First-principles data

r²SCAN gives V₅RhGa₂ (space group No. 115) a ΔEf of -0.40 eV per atom.
r²SCAN gives K₅Hg₃F₁₂ (space group No. 189) a d ln M/d ln V of 0.07 and a bulk modulus (K) of 34.9 GPa.
r²SCAN predicts that La₃Ni₂In₃ (space group No. 12) has a G of 26.2 GPa, an elastic modulus (E) of 68.7 GPa, a lateral contraction ratio ν of 0.31, a density of 7.30 g/cm³, a bulk modulus (K) of 59.2 GPa and a universal anisotropy of 1.9.
r²SCAN gives ScHfIrCu (space group No. 216) a mean atomic volume of 16.9 Å³/atom.